wurtzite AlN (P63mc), W on Al's site, charge -1, spin 2, about Cs symmetry, nucleus: N with 3 Al at 1.85 to 1.87 Å and 1 W at 2.09 Å, 2.09 Å from the atom with the most spin | HSE (remark: sensitive to the k-mesh) | isotropic hyperfine parameter A<sub>iso</sub> of ¹⁴N: -0.52 MHz | dipolar hyperfine coupling T of ¹⁴N (A∥ = A<sub>iso</sub> + 2T): -0.85 MHz | ¹⁴N nuclear quadrupole coupling constant: 0.70 MHz | nuclear quadrupole coupling asymmetry η: 0.22 | site spin magnetisation (Voronoi-cell integration): 0.155 electrons | N<sub>p</sub>↑ − N<sub>p</sub>↓ in the atom's PAW sphere: 0.031 electrons
hexagonal gallium(III) nitride, Fe–F defect pair (Fe<sub>Ga</sub>–F<sub>i</sub>), charge -1, spin 5/2, about Cs symmetry, nucleus: N with 3 Ga at 1.94 to 1.95 Å and 1 Fe at 1.98 Å, 1.98 Å from the atom with the most spin | HSE | isotropic hyperfine parameter A<sub>iso</sub> of ¹⁴N: 4.40 MHz | dipolar hyperfine coupling T of ¹⁴N (A∥ = A<sub>iso</sub> + 2T): 0.70 MHz | ¹⁴N nuclear quadrupole coupling constant: -1.12 MHz | nuclear quadrupole coupling asymmetry η: 0.04 | site spin magnetisation (Voronoi-cell integration): 0.126 electrons | N<sub>s</sub>↑ − N<sub>s</sub>↓ in the atom's PAW sphere: 0.008 electrons